Within r²SCAN, tetragonal Cu$_{4}$Ni$_{5}$Co (P4/mmm) (-0.8% uniaxial strain along [100]) (remark: doubtful: the average over energy may be far from the value at the Fermi level itself, and can even change the other way) is found to have a N(E) within ~0.2 eV of E$_{F}$ of 0.884 states/eV per atom.
Within GGA-PBEsol, tetragonal Au$_{8}$Ge (I4/mmm) (remark: doubtful) is found to have a N(E) within ~0.2 eV of E$_{F}$ of 0.325 states/eV per atom.
Within mBEEF, orthorhombic Cu$_{3}$Mo (Pmmm) is found to have a N(E) within ~0.2 eV of E$_{F}$ of 0.551 states/eV per atom and an average Fermi velocity of 4.142 10⁵ m/s.
PtCo2CuAl4 (R-3m) was studied in HSE, where its N(E) within ~0.2 eV of E$_{F}$ equals 0.151 states/eV per atom.
Within DFT-LDA, cubic SnCuAg$_{2}$ (Fm$\bar{3}$m) (at 4 GPa) is found to have a N(E) within ~0.2 eV of E$_{F}$ of 0.217 states/eV per atom and an average Fermi velocity of 11.73 10⁵ m/s.
hexagonal In$_{2}$RhHf$_{6}$ (P$\bar{6}$2m) was studied in r²SCAN, where its N(E) within ~0.2 eV of E$_{F}$ equals 0.939 states/eV per atom.
Pd3Te2 (Cmcm) was studied in GGA-PBEsol, where its N(E) within ~0.2 eV of E$_{F}$ equals 0.558 states/eV per atom.
tetragonal Ga$_{2}$Y (I4$_{1}$/amd) was studied in r²SCAN, where its N(E) within ~0.2 eV of E$_{F}$ equals 0.426 states/eV per atom, its Voigt–Reuss–Hill shear modulus equals 56.82 GPa, its E$_{VRH}$ equals 139.0 GPa, its elastic constant C$_{11}$ equals 138.3 GPa, its elastic constant C$_{12}$ equals 57.12 GPa and its elastic constant C$_{13}$ equals 42.49 GPa.
Within HSEsol, tetragonal InRu$_{2}$Y$_{3}$ (P4/mmm) (+1% uniaxial strain along [100]) is found to have a N(E) within ~0.2 eV of E$_{F}$ of 0.398 states/eV per atom, a strain energy per atom of 0.727 meV atom⁻¹ and a uniaxial tensile stress (negative in compression) of 1.376 GPa.
Within r²SCAN, tetragonal CuRuW$_{2}$ (P4/mmm) is found to have a N(E) within ~0.2 eV of E$_{F}$ of 0.537 states/eV per atom, an average Fermi velocity of 5.089 10⁵ m/s, a Voigt–Reuss–Hill shear modulus of 109.6 GPa, an E$_{VRH}$ of 291.4 GPa, an elastic constant C$_{11}$ of 360.4 GPa and an elastic constant C$_{12}$ of 286.4 GPa.
orthorhombic NiPtFeSi$_{3}$ (Pmm2) was studied in r²SCAN, where its N(E) within ~0.2 eV of E$_{F}$ equals 0.613 states/eV per atom.
Within GGA-PBEsol, trigonal Ni$_{3}$PtCo$_{2}$ (P3m1) (-3.6% biaxial strain in the (0001) plane) is found to have a N(E) within ~0.2 eV of E$_{F}$ of 1.141 states/eV per atom, a spin polarization near the Fermi level of -69.54 %, a maximum local spin moment of 1.708 μ_B, an atomic orbital magnetic moment (most magnetic element) of 0.069 μ_B, a strain energy per atom of 53.30 meV atom⁻¹ and an avg. in-plane stress (+ = tension) of -22.34 GPa.
Within MGGAC, monoclinic Al$_{5}$Ni$_{3}$Pt$_{2}$ (C2/m) (+3% biaxial strain in the (001) plane) is found to have a N(E) within ~0.2 eV of E$_{F}$ of 0.375 states/eV per atom.
Within MVS, monoclinic CoNbHfSi$_{2}$ (C2/m) (+3% biaxial strain in the (010) plane) is found to have a N(E) within ~0.2 eV of E$_{F}$ of 0.592 states/eV per atom.
Within OFR2, Ti4Al3 (P6/mmm) (-1% uniaxial strain along [11-20]) is found to have a N(E) within ~0.2 eV of E$_{F}$ of 0.556 states/eV per atom.
BaMgIn3 (I-4m2) (-0.75% uniaxial strain along [100]) was studied in GGA-PBEsol, where its N(E) within ~0.2 eV of E$_{F}$ equals 0.317 states/eV per atom, its strain energy per atom equals 0.402 meV atom⁻¹ and its uniaxial tensile stress (negative in compression) equals -0.459 GPa.